Q: What does revPBE+D3 give for AlB2-type niobium diboride in P6/mmm?
A: The formation energy is -0.85 eV/atom.
Experiment gives it a formation enthalpy of -251.2 kJ/mol (298 K).

Q: What does revPBE+D3 give for Mn5Si3-type Zr5Si3?
A: The formation energy is -0.94 eV/atom.
Measurements on Zr5Si3 (P63/mcm) find a formation enthalpy of -138 kcal/mol, or -0.748 eV/atom (298 K).